Compound & Space group & System & Functional & Remark & Result \\
\hline
gaseous BaCl & - & name: barium monochloride & ωB97M-V//ωB97X-D3(BJ) & - & ΔE$_{relax}$ (cation, neutral geometry → cation geometry) 0.00 eV; anion relaxation energy (E$_{relaxed}$ − E$_{neutral}$ geometry) -0.07 eV \\
hexagonal MoS$_{2}$ (2H, P63/mmc) with 12.5% Ta occupancy of the Mo site (2.3×10²¹ Ta atoms/cm³) & - & bulk layered crystal, periodic array of neutral dopants, at the undoped r2SCAN+rVV10 lattice, no spin-orbit coupling & HSE06 on r²SCAN+rVV10 geometries & this method missed its lab check & theoretical Δ(E$_{C}$ − E$_{V}$) on doping for the host-like band edges -0.210 eV \\
FeSi-type RhSn & - & r2SCAN structure & LAK + Boltzmann transport with a constant mean free path & the same calculation in r2SCAN missed its lab check; the mean Hall coefficient's sign depends on the scattering that is assumed & ordinary Hall effect (OHE) coefficient at 295 K (weak field, negative for electrons) 22.9 ×10⁻¹⁰ m³/C \\
alpha-silicon nitride & - & Rh$_\text{Si}$, on the 6c site with 4 N neighbours at a mean 1.74 Å, with the pure elements as reservoirs & rev-vdW-DF2 with HSE06 band edges & not checked against measurements & E$_{form}$ (E$_{F}$ at midgap) 6.70 eV; equilibrium charge state for a mid-gap Fermi level -1 e \\
ZB GaN containing 8.33% calcium and 8.33% hafnium (cation basis) & - & stress-free, one quasi-random Ga40Ca4Hf4N48 cell & r²SCAN+rVV10 & - & mean Ga charge state from Bader partitioning, positive for electron loss 1.63 e; mean Hf charge state from Bader partitioning, positive for electron loss 2.31 e; mean Ca charge state from Bader partitioning, positive for electron loss 1.45 e; mean N charge state from Bader partitioning, positive for electron loss -1.67 e \\
gaseous CF3COF & - & name: trifluoroacetyl fluoride & binary-encounter-Bethe (BEB) theory on Hartree-Fock orbitals with an ωB97M-V threshold & not checked against measurements & total electron-impact ionization cross section Q$_{ion}$(15 eV) 0.0916 Å²; total electron-impact ionization cross section Q$_{ion}$(20 eV) 0.504 Å²; total electron-impact ionization cross section Q$_{ion}$(30 eV) 2.52 Å²; total electron-impact ionization cross section Q$_{ion}$(50 eV) 5.26 Å²; total electron-impact ionization cross section Q$_{ion}$(70 eV) 6.58 Å²; total electron-impact ionization cross section Q$_{ion}$(100 eV) 7.30 Å² \\
shorted FeCAP made of (001)-oriented Pca21 HfO$_{2}$ and (111)-oriented, nitrogen-terminated NbN electrodes & - & 8 cation planes thick, rock-salt NbN strained to fit the film, abrupt single-domain model, polarization counted from cubic fluorite & TASK on r²SCAN+rVV10 geometries & the same calculation in HSE06 missed its lab check; an electrode reconstructed & conduction-band offset from the electrode Fermi level (P away from the interface) 3.62 eV; electron injection barrier at the electrode to which the polarization points 4.78 eV; hole Schottky barrier height with polarization pointing away from the interface 2.33 eV; hole SBH at the interface on the head side of the polarization vector 1.16 eV \\
α-alumina & R-3c & N$_\text{O}$, charge 0, spin 1/2, about C2 symmetry, nucleus: O with 4 Al at 1.85 to 1.97 Å, 2.86 Å from the atom with the most spin, mean of 2 alike & r²SCAN on HSE06 geometries & - & electric quadrupole interaction constant eQV_zz/h of O-17 2.37 MHz; net unpaired spin inside the atomic Voronoi polyhedron 0.004 electrons \\
isolated neutral Os–Bi diatomic system & - & lowest electronic state found & scalar-relativistic r²SCAN & - & energy gap between the two lowest electronic configurations found at 0.45 Å 0.82 eV; energy gap between the two lowest electronic configurations found at 0.5 Å 0.04 eV; energy gap between the two lowest electronic configurations found at 0.6 Å 0.79 eV; energy gap between the two lowest electronic configurations found at 1 Å 0.62 eV; energy gap between the two lowest electronic configurations found at 1.1 Å 0.47 eV; energy gap between the two lowest electronic configurations found at 1.2 Å 0.81 eV \\
t-HfO$_{2}$ (P42/nmc) & - & clamped to the polar phase's (001) plane at -1% biaxial strain, in its own lowest orientation & HSE06 on r²SCAN+rVV10 geometries & not checked against measurements & highest occupied state relative to that of the polar Pca2_1 film (anion alignment) -0.14 eV; CBO with respect to the polar Pca21 film, aligned at the anions 0.04 eV \\
P-doped 2H-WS$_{2}$ (P63/mmc) with 1.56% of S sites substituted (5.7×10²⁰ cm⁻³) & - & bulk layered crystal, periodic array of neutral dopants, at the undoped r2SCAN+rVV10 lattice, no spin-orbit coupling & LAK on r²SCAN+rVV10 geometries & not checked against measurements & change in VBM energy due to doping, with the host atom cores as reference 0.077 eV; spectral weight retained by the valence band edge 96 %; P character of the VBM 2.3 %; E$_{C}$(doped) − E$_{C}$(undoped) with the host cores aligned 0.022 eV; spectral weight P$_{Km}$(k) of the conduction band edge state 98 %; P character at the bottom of the conduction band 0.2 % \\
diamond-cubic Ge & Fd-3m & interstitial W, in the lowest form on its migration path & r2SCAN meta-GGA & a rival form or path lies close; this method missed its lab check & relaxation volume in charge state 0 9.7 Å3 \\
free-standing (110) film of 10 cation layers cut from zinc blende (F-43m) AlN & - & indexed on a 4.4 × 4.4 × 4.4 Å cell, bare & one-shot HSE06 on r²SCAN+rVV10 orbitals and geometries & not checked against measurements & surface energy σ (mean of both faces) 2.46 J m-2; E$_{rel}$ (ref. bulk WZ, P63mc) 464.7 meV per cation; energy of the crystal that it was cut from relative to the bulk wurtzite (P63mc) phase 51.4 meV per cation \\
the gas-phase dissociative electron attachment e⁻ + HfCpF → HfF + Cp⁻ & - & - & PBE0-D3(BJ)//ωB97X-D3(BJ) & not checked against measurements & 0 K thermochemical threshold energy 2.61 eV \\
second intermediate in the aqueous cleavage of the Si-H bond of Si(NH2)3-H (a cluster model of hydrogen-rich nitride or polysilazane) by OH⁻ & - & 3 further explicit waters, etchant at 1 mol/L, associative path; at this point: with the bond broken and a new group on the center & ωB97M-V/SMD//B3LYP-D4 & - & IAO net charge q(Si) of the central atom 1.79 e; charge of the departing H atom in the intrinsic atomic orbital basis -0.62 e; WBI of the newly formed Si–O bond 0.80 \\
gas-phase dissociation SnF4(AsH3)⁺ (in loosely held pieces) → SnF3(AsH3)⁺ + F & - & - & ωB97M-V//ωB97X-D3(BJ) & not checked against measurements & energy change on dissociation at 0 K 2.63 eV \\
CH$_{3}$CH$_{2}$CH$_{2}$CH$_{3}$* → CH$_{3}$CH$_{2}$CH$_{2}$CH$_{2}$* + H* on the Si-terminated Mo$_{3}$Si(110) surface & - & - & rev-vdW-DF2 & the barrier may be too low, as DFT didn't follow the whole path & r(C···H) of the scissile bond in the transition structure 1.76 Å; ν$_{imag}$ of the transition state (magnitude, slab frozen) 183 1/cm; net Bader charge of the adsorbate at the transition state -0.64 e; zero-point vibrational energy correction to the forward reaction barrier -0.12 eV \\
water-solvated [CrO$_{2}$(OH)$_{2}$] complex & - & tetrahedral, singlet & B3LYP-D4/C-PCM with no outer waters & - & O–H bond length for the most positively charged H 0.977 Å; vibrational zero-point energy 88.1 kJ/mol; number of atoms coordinated to Cr 4 \\
amorphous Ga-Zn oxide (Ga:Zn = 5:1) & - & Ga atom (bonded to 5 O; to 4 O without the defect; 2.47 Å from the defect) at interstitial H (charge +1; as a hydroxyl; nearest metals Ga at 2.3 Å, Ga at 2.4 Å, Ga at 2.5 Å, Ga at 2.5 Å and Ga at 3.1 Å) & r2SCAN meta-GGA & not checked against measurements; a learned potential made the glass; without the cell's charged background, about 0.2 eV higher per unit of positive charge; with the core hole its sign may differ & initial-state Ga 1s core-level binding energy shift relative to the Ga average in the defect-free film 0.19 eV; ΔE$_{B}$(Ga 1s, initial state) with respect to the same site in the defect-free cell 0.22 eV \\
isolated neutral Cs–Os diatomic system & - & lowest electronic state found, relative to the separate atoms & scalar-relativistic LDA & not checked against measurements & two-body interaction energy at 0.4 Å separation 8772.2 eV; two-body interaction energy at 0.45 Å separation 6091.1 eV; two-body interaction energy at 0.5 Å separation 4382.6 eV; two-body interaction energy at 0.6 Å separation 2428.7 eV; two-body interaction energy at 0.7 Å separation 1398.0 eV; two-body interaction energy at 0.8 Å separation 830.7 eV \\
L12 Al3Sc(111) / CsCl-type IrAl(110) junction & - & listed from the bottom up, matched at 5:12 surface cells, strained by up to 1.8%, each crystal's close-packed rows turned from the last one's by 19° & r2SCAN meta-GGA & an idealized interface; a layer is distorted or partly rebuilt & net Bader charge of the lower Al$_{3}$Sc layer normalised by area 7.6 e/nm²; net charge per unit area of the upper IrAl from Bader analysis -7.6 e/nm² \\
short-circuited TaN(111)/wz-ZnO(0001)/TaN(111) heterostructure with each electrode terminated by its N plane & - & 8 cation planes thick, rock-salt TaN strained to fit the film, abrupt single-domain model, planes counted from the interface that the polarization points away from & r²SCAN+rVV10 & not checked against measurements; an electrode reconstructed & mean Bader charge per cation in cation plane 7 1.27 e; mean Bader charge per cation in cation plane 8 1.24 e \\
splitting of chemisorbed SiHCl$_{2}$ into adsorbed SiCl$_{2}$ and a hydrogen adatom on Si-terminated C54-type TiSi$_{2}$(111) & - & - & rev-vdW-DF2 & - & r(Si···H) of the scissile bond in the transition structure 3.74 Å; ν$_{imag}$ of the transition state (magnitude, slab frozen) 244 1/cm; net Bader charge of the adsorbate at the transition state -0.84 e; zero-point vibrational energy correction to the forward reaction barrier -0.07 eV \\
isolated neutral Fe–Mo diatomic system & - & lowest electronic state found & scalar-relativistic r²SCAN & - & E$_{HOMO}$ at R = 0.6 Å -3.25 eV; E$_{HOMO}$ at R = 0.7 Å -3.96 eV; E$_{HOMO}$ at R = 0.8 Å -4.02 eV; E$_{HOMO}$ at R = 0.9 Å -4.17 eV; E$_{HOMO}$ at R = 1 Å -3.47 eV; E$_{HOMO}$ at R = 1.1 Å -3.40 eV \\
α-quartz silica & - & C$_\text{Si}$–N$_\text{O}$, charge 0, spin 1/2, about C1 symmetry, nucleus: O with 1 C at 1.39 Å and 1 Si at 1.64 Å, 2.26 Å from the atom with the most spin & DD-PBE0 on HSE06 geometries & - & a$_{iso}$(¹⁷O) -33.0 MHz; ¹⁷O axial hyperfine parameter b with A∥ = a + 2b -8.57 MHz; electric quadrupole interaction constant eQV_zz/h of O-17 -10.6 MHz; net unpaired spin inside the atomic Voronoi polyhedron 0.045 electrons \\
3R-indium monoselenide & - & H$_\text{Se}$, on the 3a site with 3 In neighbours at a mean 2.65 Å, with the pure elements as reservoirs & rev-vdW-DF2 with HSE06 band edges & not checked against measurements & E$_{form}$ (E$_{F}$ at midgap) 2.57 eV; equilibrium charge state for a mid-gap Fermi level 1 e \\
tantalum nitride & Fm-3m & random distribution of nitrogen vacancies, 2.9 per 100 lattice sites, or 6% of the N sites & DFT (PBEsol) & the perfect host distorts too & typical nearest-neighbour N–N separation 2.90 Å; typical d$_{NN}$(N→Ta) 2.17 Å; typical nearest-neighbour Ta–Ta separation 2.86 Å \\
gaseous CuCp(OH)⁺ & - & triplet, cation of: (cyclopentadienyl)(hydroxo)copper & ωB97X-D3(BJ) & - & minimum center–ligand bond length r(Cu–C) 2.215 Å; longest Cu–C distance from the central atom to a ligand 2.252 Å; Cu-O internuclear distance 1.740 Å; angle subtended at Cu by the cyclopentadienyl ring centre and the O atom 177 ° \\
polar o-Hf$_{0.5}$Zr$_{0.5}$O$_{2}$ with 3.12% of the cations replaced by Mg and 1.56% of the O sites left vacant as compensation & - & clamped to the polar phase's (111) plane at -2% biaxial strain, in its own lowest orientation, one quasi-random Zr16Hf15MgO63 cell & r²SCAN+rVV10 & - & effective coordination number of oxygen 3.4; average bond distance of O to its bonded neighbors 2.121 Å \\
am-InGaZnO$_{4}$ & - & O atom (bonded to 3 In and 1 Zn at 2.07 to 2.18 Å), defect-free, quenched sample 2 & LAK on r²SCAN geometries & such values missed their lab check; a learned potential made the glass & ¹⁷O quadrupole coupling C_Q (eQV_zz/h) 1.88 MHz \\
the gas-phase reaction Zr(N(CH3)2)4 → Zr(N(CH3)2)3 + N(CH3)2 & - & - & r²SCAN+rVV10//PBE0-D3(BJ) & not checked against measurements & enthalpy of reaction at 298 K 339.4 kJ/mol \\
NiAl & Pm-3m & step along [1-11] on the (110) surface, unreconstructed, one layer high, from the vicinal (6 5 -1) surface with terraces 12.9 Å wide & r²SCAN+rVV10 on rescaled PBEsol geometries & such dipoles came out smaller than the few measured ones & step-induced dipole moment μ per edge repeat (μ > 0 lowers the work function) 0.276 D \\